Computed values

At the r²SCAN+rVV10 level, the band of the Si-O stretch of OH bonded to Si (the 3rd highest in wavenumber of 3 such; one mode per cell) at the reacting site before the step O-H* + O-SiMe2(NMe2)* → (O)2SiMe2* + HNMe2 (earlier: SiMe2(NMe2)2 binds at O-H and loses NMe2 as HNMe2) on amorphous SiO$_{2}$ surface carrying 4.1 × 10¹⁴ OH/cm² (1.5 nm² surface cell) (remark: such values missed their lab check in r2SCAN+rVV10; one small patch, and a learned potential made the glass) shows a harmonic wavenumber of 935 cm-1 and a harmonic wavenumber with D in place of H of 927 cm-1.